{"compound": "Zn2SnO4", "space_group": "Pbam", "method": "DFT (PBEsol)", "remark": "doubtful", "directionally averaged hole effective mass (harmonic mean) [m_e]": 4.275}
{"compound": "TiVC2", "space_group": "R-3m", "system": "-1% biaxial strain in the (11-20) plane", "method": "GFN1-xTB (tight binding)", "strain energy [meV atom⁻¹]": 2.415, "average in-plane normal stress (+ tensile, − compressive) [GPa]": -4.387}
{"compound": "14H-SiC", "system": "+1.6% uniaxial strain along [11-20]", "method": "GFN1-xTB (tight binding)", "calculated lowest direct band-gap energy E_dir [eV]": 2.876, "experiment": "unstrained SiC (cubic, F-43m): smallest direct gap = 6.0 eV (300 K)"}
{"compound": "AlSb", "system": "-4.5% biaxial strain in the (001) plane, other dimensions held", "method": "r2SCAN+rVV10", "directionally averaged hole effective mass (harmonic mean) [m_e]": 0.219, "strain energy [meV atom⁻¹]": 52.98, "average in-plane normal stress (+ tensile, − compressive) [GPa]": -7.086, "experiment": "unstrained AlSb (zincblende, F-43m): hole mass = 0.4 m_e (300 K)"}